Calculated properties

r²SCAN run on lautite (CuAsS) [Pnma] finished: elastic modulus c11 = 146 GPa, elastic modulus c12 = 37.6 GPa, elastic modulus c13 = 60.4 GPa, elastic modulus c22 = 118 GPa, elastic modulus c23 = 61.2 GPa, elastic modulus c33 = 108 GPa
r²SCAN run on La3Pd4Zn2 [C2/m] finished: resistivity × MFP, worst axis = 25.5 ×10⁻¹⁶ Ω m²
r²SCAN run on B2Gd3N4 [Immm] finished: magnetic moment per atom = 0.00 Bohr magnetons per atom
r²SCAN run on CrMnRu [Imma] finished: width of the hyperbolic region = 0.00 eV, mean interband ε″ (800–2500 nm) = 65